First-principles data

Formula	Space group	Functional	Result
Ca4Rh8P7	P21/m	DFT (r2SCAN)	resistivity times mean free path along worst axis 61.8 ×10⁻¹⁶ Ω m²
SnCuYS₃	P2₁/m, No. 11	DFT (r2SCAN)	shear modulus 22.8 GPa; Young's modulus 58.2 GPa; Poisson ratio 0.28; density 4.60 g/cm³; hydrostatic bulk modulus 43.2 GPa; universal anisotropy index 1.6
Ir₂V₄CN	P3̄m1, No. 164	DFT (r2SCAN)	shear modulus 165 GPa; Young's modulus 418 GPa; Poisson ratio 0.27; density 11.3 g/cm³; hydrostatic bulk modulus 298 GPa; universal anisotropy index 0.10
SnMgSb	P2₁/m, No. 11	r²SCAN+rVV10	states at the Fermi level per eV per atom of its element (Sn 5s) 0.051; states at the Fermi level per eV per atom of its element (Sn 5p) 0.24; states at the Fermi level per eV per atom of its element (Sb 5s) 0.007; states at the Fermi level per eV per atom of its element (Sb 5p) 0.35
ordered YSe₀.₂₅S₀.₇₅	P6₃/mmc, No. 194	DFT (r2SCAN)	states at the Fermi level per eV per atom of its element (Y 4d) 0.62; states at the Fermi level per eV per atom of its element (Se 4p) 0.049; states at the Fermi level per eV per atom of its element (S 3p) 0.050
CaIr2In3	Cmcm	DFT (r2SCAN)	resistivity times mean free path along worst axis 24.2 ×10⁻¹⁶ Ω m²
ZnHf₄GeC₂	P6̄m2, No. 187	DFT (r2SCAN)	permittivity at 633 nm (ε1) 0.79; permittivity at 633 nm (ε2) 20
SnIrNp	Amm2, No. 38	DFT (r2SCAN)	electrons per atom (filled shells, Sn 5s) 1.3; band centre from the Fermi level (filled shells, Sn 5s) -7.89 eV; electrons per atom (filled shells, Sn 5p) 2.5; band centre from the Fermi level (filled shells, Sn 5p) -3.19 eV
PtSiBi	R-3m	r²SCAN+rVV10	states at the Fermi level per eV per atom of its element (Pt 5d) 0.13; states at the Fermi level per eV per atom of its element (Si 3p) 0.22; states at the Fermi level per eV per atom of its element (Bi 6s) 0.021; states at the Fermi level per eV per atom of its element (Bi 6p) 0.44
Rh₅Co	P2/m, No. 10	DFT (r2SCAN)	energy of formation 0.02 eV per atom
Ti2Pd2Cu3	C2/m	DFT (r2SCAN)	states at the Fermi level per eV per atom of its element (Ti 3d) 1.09; states at the Fermi level per eV per atom of its element (Pd 4d) 0.15; states at the Fermi level per eV per atom of its element (Cu 3d) 0.11
In₃Pd₁₂Zr	P4/mmm, No. 123	DFT (r2SCAN)	permittivity at 633 nm (ε1) -4.0; permittivity at 633 nm (ε2) 38